First-principles data

| formula | symmetry | system | functional | remark | result |
|---|---|---|---|---|---|
| Ta | Im-3m | jump of one solute Rh atom into a neighboring Ta vacancy, 2.86 Å jump with fractional vector 0.5, 0.5, 0.5 | PBEsol | not checked against measurements | forward hop barrier 1.27 eV |
| W | Im-3m | jump of one solute Al atom into a neighboring W vacancy, 2.74 Å jump with fractional vector 0.5, 0.5, 0.5 | RPBE | not checked against measurements | forward hop barrier 0.55 eV |
| TiSi2 | Fddd | jump of one host Si atom into a neighboring Si vacancy, 2.79 Å jump with fractional vector 0.5, -0.18, 0, with a the shortest axis and c the longest | PBEsol | not checked against measurements | forward hop barrier 0.52 eV |
| Ni2Si | Pnma | jump of one host Ni atom into a neighboring Ni vacancy, 2.54 Å jump with fractional vector -0.29, -0.5, 0.15, from the 4c Ni site whose nearest neighbor is Si at 2.32 Å to the 4c Ni site whose nearest neighbor is Si at 2.29 Å | PBEsol | not checked against measurements | forward hop barrier 1.04 eV; migration energy of the reverse jump, Em,rev 0.97 eV |